DFT results

Crystal  Case  Theory  Remark  Result
Ir(111) with 1.0 Br per nm² on its terrace  etch step *IrBr + *Br → IrBr2(g) (the Ir is an adatom, and takes Br from the terrace), 1.02 nm² cell  RPBE//r2SCAN+rVV10  not checked against measurements; the open-shell product is less sure; the saddle may be that of another motion  highest overall barrier between any state and a later state, with the desorption step counted 3.42 eV
α-cristobalite SiO$_{2}$(101) surface with a single-silanol density of 4.9 nm⁻²  reaction O-SiMe2(NMe2)* + H → O-SiMe2* + HNMe2 (ligand's removal by a hydrogen atom; following O-H* + SiMe2(NMe2)2 → O-SiMe2(NMe2)* + HNMe2; the grafted Si is bonded to one O of the surface), 1.63 nm² simulation cell  HSE06-D3(BJ)//r2SCAN+rVV10 with a CCSD(T) cluster correction  not checked against measurements; the saddle covers only part of the step  energetic span δE, max(E$_{j}$ − E$_{i}$) with state j after state i, desorption included 0.53 eV
silicon (100)-(2×1) with a single chlorine on each dimer atom  etch step (*Si)2(*SiCl)Si• + Br2(g) → (*Si)2(*SiCl)SiBr + Br(g) (the dangling bond taking Br from Br2), in-plane supercell area: 1.18 nm2  HSE06-D3(BJ)//r2SCAN+rVV10  this method missed its lab check on barriers; no saddle was found; semilocal DFT tends to lower or remove radicals' barriers  highest overall barrier between any state and a later state, with the desorption step counted 0.32 eV
hydroxylated monoclinic HfO2(-111), with 2.3 terminal OH and 2.3 bridging OH per nm²  reaction O-H* + Hf(NMe2)4 → O-Hf(NMe2)3* + HNMe2 (first ligand exchange), 1.31 nm² cell  RPBE//r2SCAN+rVV10  r2SCAN+rVV10 missed its lab check on barriers; includes a rearrangement after desorption  energetic span δE, max(E$_{j}$ − E$_{i}$) with state j after state i, desorption included 0.97 eV